Calculated properties

According to RPBE on r2SCAN geometries, Be on Ti's site at the top of the slip by 1/3[-12-10] on (10-10) in Ti [P63/mmc] (remark: not checked against measurements) has an E_seg at the site nearest the fault plane, negative for binding of 0.372 eV and a minimum segregation energy among sites near the fault, negative if attractive of -0.181 eV.
At the r2SCAN+rVV10 on rescaled rev-vdW-DF2 geometries level, substitutional H at a top-layer Al site of the Al-terminated NiAl(100) surface (H sits at the side of the vacancy, whose formation is included) (remark: the same calculation in rev-vdW-DF2 missed its lab check on pure metals; metastable, as the impurity lies lower away from the site) shows a segregation energy relative to the equivalent site 5.7 Å below the surface (negative if this site is favored) of -2.01 eV.